First-principles data

GdRuSi (P4/nmm) / r2SCAN / average imaginary part of the interband relative permittivity (800–2500 nm) 23
Pd3Cu2Au3 (Pmmm) / r2SCAN / average imaginary part of the interband relative permittivity (800–2500 nm) 24